{"compound": "ordered Ti0.5Zr0.5O2", "space_group": "I-4m2, #119", "method": "DFT-PBEsol", "highest phonon frequency at q = 0 for the cell used in the calculation [cm^-1]": 831.0}
{"compound": "SrAg4Sb2", "space_group": "R-3m, #166", "system": "(10-10) surface, 4.1 Å slab", "method": "DFT-PBEsol", "work function Φ [eV]": 3.87}